DFT results

crystal, space group, case, functional, remark, result
Ho2Mo2C3, C2/m, holes, r2SCAN + spin-orbit coupling, "The undoped crystal's own electrons and holes change the coefficient by 10 μV/K or more up to 10²¹ per cm³ at 300 K, up to 10²¹ at 600 K and up to 10²¹ at 900 K, and the second set's often at heavier doping and lower temperature too. Those values, of which some even have their sign reversed, hang on the overlap, and on giving electrons and holes the same relaxation time. r2SCAN can close a real gap", Seebeck coefficient at 900 K and a carrier concentration of 1e+18 cm⁻³ -15 uV/K; Seebeck coefficient at 900 K and a carrier concentration of 1e+19 cm⁻³ -15 uV/K; Seebeck coefficient at 900 K and a carrier concentration of 1e+20 cm⁻³ -15 uV/K; Seebeck coefficient at 900 K and a carrier concentration of 1e+21 cm⁻³ -9 uV/K
antiperovskite Sr3SbN, "Pm-3m, no. 221", electrons, r2SCAN + spin-orbit coupling, "The undoped crystal's own electrons and holes change the coefficient by 10 μV/K or more up to 10¹⁸ per cm³ at 600 K and up to 10¹⁹ at 900 K, and the second set's often at heavier doping and lower temperature too. Those values hang on the gap, and on giving electrons and holes the same relaxation time. r2SCAN usually makes a gap too narrow. HSE06 gives these bands a gap of 0.86 eV", Seebeck coefficient at 900 K and a carrier concentration of 1e+18 cm⁻³ -158 uV/K; Seebeck coefficient at 900 K and a carrier concentration of 1e+19 cm⁻³ -318 uV/K; Seebeck coefficient at 900 K and a carrier concentration of 1e+20 cm⁻³ -178 uV/K
Te, R-3, electrons, r2SCAN + spin-orbit coupling, "The undoped crystal's own electrons and holes change the coefficient by 10 μV/K or more up to 10¹⁸ per cm³ at 600 K and up to 10²⁰ at 900 K, and the second set's often at heavier doping and lower temperature too. Those values, of which some even have their sign reversed, hang on the gap, and on giving electrons and holes the same relaxation time. r2SCAN usually makes a gap too narrow. HSE06 gives these bands a gap of 0.77 eV", Seebeck coefficient at 900 K and a carrier concentration of 1e+18 cm⁻³ 19 uV/K; Seebeck coefficient at 900 K and a carrier concentration of 1e+19 cm⁻³ -152 uV/K; Seebeck coefficient at 900 K and a carrier concentration of 1e+20 cm⁻³ -323 uV/K; Seebeck coefficient at 900 K and a carrier concentration of 1e+21 cm⁻³ -159 uV/K
wurtzite BeTe, P63mc, holes, r2SCAN + spin-orbit coupling, -, Seebeck coefficient at 900 K and a carrier concentration of 1e+18 cm⁻³ 573 uV/K; Seebeck coefficient at 900 K and a carrier concentration of 1e+19 cm⁻³ 378 uV/K; Seebeck coefficient at 900 K and a carrier concentration of 1e+20 cm⁻³ 201 uV/K; Seebeck coefficient at 900 K and a carrier concentration of 1e+21 cm⁻³ 70 uV/K
PtGeSe3, "C2/m, no. 12", electrons, r2SCAN + spin-orbit coupling, "The undoped crystal's own electrons and holes change the coefficient by 10 μV/K or more up to 10¹⁸ per cm³ at 900 K, and the second set's often at heavier doping and lower temperature too. Those values hang on the gap, and on giving electrons and holes the same relaxation time. r2SCAN usually makes a gap too narrow. HSE06 gives these bands a gap of 1.34 eV", Seebeck coefficient at 900 K and a carrier concentration of 1e+18 cm⁻³ -461 uV/K; Seebeck coefficient at 900 K and a carrier concentration of 1e+19 cm⁻³ -342 uV/K; Seebeck coefficient at 900 K and a carrier concentration of 1e+20 cm⁻³ -178 uV/K; Seebeck coefficient at 900 K and a carrier concentration of 1e+21 cm⁻³ -101 uV/K
alpha-trisodium hexahydroaluminate, -, electrons, r2SCAN + spin-orbit coupling, -, Seebeck coefficient at 900 K and a carrier concentration of 1e+18 cm⁻³ -537 uV/K; Seebeck coefficient at 900 K and a carrier concentration of 1e+19 cm⁻³ -341 uV/K; Seebeck coefficient at 900 K and a carrier concentration of 1e+20 cm⁻³ -163 uV/K
orthorhombic SrSnO3, Pnma, holes, HSE06 + spin-orbit coupling, -, Seebeck coefficient at 900 K and a carrier concentration of 1e+18 cm⁻³ 822 uV/K; Seebeck coefficient at 900 K and a carrier concentration of 1e+19 cm⁻³ 623 uV/K; Seebeck coefficient at 900 K and a carrier concentration of 1e+20 cm⁻³ 426 uV/K; Seebeck coefficient at 900 K and a carrier concentration of 1e+21 cm⁻³ 232 uV/K
LaZr3F15, "R3m, no. 160", electrons, r2SCAN + spin-orbit coupling, "The electrons are so heavy that they may hop rather than move in bands, which the calculation assumes", Seebeck coefficient at 900 K and a carrier concentration of 1e+18 cm⁻³ -862 uV/K; Seebeck coefficient at 900 K and a carrier concentration of 1e+19 cm⁻³ -663 uV/K; Seebeck coefficient at 900 K and a carrier concentration of 1e+20 cm⁻³ -465 uV/K; Seebeck coefficient at 900 K and a carrier concentration of 1e+21 cm⁻³ -265 uV/K
RbSc3F10, Pmma, holes, HSE06 + spin-orbit coupling, -, Seebeck coefficient at 900 K and a carrier concentration of 1e+18 cm⁻³ 803 uV/K; Seebeck coefficient at 900 K and a carrier concentration of 1e+19 cm⁻³ 605 uV/K; Seebeck coefficient at 900 K and a carrier concentration of 1e+20 cm⁻³ 406 uV/K; Seebeck coefficient at 900 K and a carrier concentration of 1e+21 cm⁻³ 201 uV/K
Heusler Ru2NbAl, -, holes, r2SCAN + spin-orbit coupling, "The undoped crystal's own electrons and holes change the coefficient by 10 μV/K or more up to 10²⁰ per cm³ at 300 K, up to 10²⁰ at 600 K and up to 10²⁰ at 900 K, and the second set's often at heavier doping and lower temperature too. Those values hang on the overlap, and on giving electrons and holes the same relaxation time. HSE06 gives these bands a gap of 0.19 eV", Seebeck coefficient at 900 K and a carrier concentration of 1e+18 cm⁻³ 16 uV/K; Seebeck coefficient at 900 K and a carrier concentration of 1e+19 cm⁻³ 19 uV/K; Seebeck coefficient at 900 K and a carrier concentration of 1e+20 cm⁻³ 46 uV/K; Seebeck coefficient at 900 K and a carrier concentration of 1e+21 cm⁻³ 102 uV/K
MgCd4Te5, "I-4m2, no. 119", holes, HSE06 + spin-orbit coupling, -, Seebeck coefficient at 900 K and a carrier concentration of 1e+18 cm⁻³ 622 uV/K; Seebeck coefficient at 900 K and a carrier concentration of 1e+19 cm⁻³ 425 uV/K; Seebeck coefficient at 900 K and a carrier concentration of 1e+20 cm⁻³ 234 uV/K; Seebeck coefficient at 900 K and a carrier concentration of 1e+21 cm⁻³ 86 uV/K
AgAlTeS, "I2_12_12_1, no. 24", holes, r2SCAN + spin-orbit coupling, -, Seebeck coefficient at 900 K and a carrier concentration of 1e+18 cm⁻³ 730 uV/K; Seebeck coefficient at 900 K and a carrier concentration of 1e+19 cm⁻³ 532 uV/K; Seebeck coefficient at 900 K and a carrier concentration of 1e+20 cm⁻³ 340 uV/K; Seebeck coefficient at 900 K and a carrier concentration of 1e+21 cm⁻³ 170 uV/K